Simulation summary

La₈Ge₅As (space group I-4, #82), point defect V_La× (site 2 of 2), 28-atom supercell, referenced to the pure elements by HSE (remark: doubtful: it includes the strain energy of another functional's geometry) -> defect formation energy 2.94 eV
Zn₈S₃Se₄Te (space group Pm, #6), point defect Seᵢ×, 32-atom supercell, referenced to the pure elements by TM (remark: doubtful: it includes the strain energy of another functional's geometry) -> defect formation energy 2.04 eV
CuPt-ordered GaP₀.₅As₀.₅, point defect Ga_As×, 28-atom supercell, referenced to the pure elements by GGA-PBEsol -> defect formation energy 2.14 eV
Ta₂TiSi₃C₆ (space group P3m1, #156), point defect Si_Ta× (site 2 of 2), 36-atom supercell, referenced to the pure elements by GGA-PBEsol -> defect formation energy -0.36 eV
YScSb₂ (space group P-3m1, #164), point defect V_Sc×, 36-atom supercell, referenced to the pure elements by DFT-LDA (remark: doubtful: it includes the strain energy of another functional's geometry) -> defect formation energy 4.34 eV
In₅Ga₂P₃As₄ (space group Cm, #8), point defect V_In× (site 3 of 5), 42-atom supercell, referenced to the pure elements by r²SCAN+D3(BJ)-ATM (remark: doubtful: it includes the strain energy of another functional's geometry) -> defect formation energy 4.38 eV
GaAl7N8 (space group Fmm2), neutral N vacancy (site 2 of 5), 64-atom cell, from the pure elements by DFT-LDA (remark: doubtful: it includes the strain energy of another functional's geometry) -> defect formation energy 5.18 eV
Ca₂AgIn₈ (space group P4/mmm, #123), point defect V_In× (site 1 of 3), 33-atom supercell, referenced to the pure elements by HSE (remark: doubtful: it includes the strain energy of another functional's geometry) -> defect formation energy 0.64 eV
BaLaO (space group P4/nmm, #129), point defect La_Ba×, 24-atom supercell, referenced to the pure elements by r²SCAN -> defect formation energy 0.81 eV
CaMg₂Cu₄ (space group I4/mmm, #139), point defect V_Cu×, 28-atom supercell, referenced to the pure elements by PET-OMAD-S (machine-learned potential) -> defect formation energy 0.57 eV
InAl₅ (space group P4/mmm, #123), point defect In_Al× (site 3 of 3), In-rich environment, 54 atoms per supercell by GGA-PBEsol -> defect formation energy 0.40 eV
Zr3TaWC5 (space group Cm), neutral Zr vacancy (site 2 of 3), 30-atom cell, from the pure elements by GGA-PBEsol -> defect formation energy 9.08 eV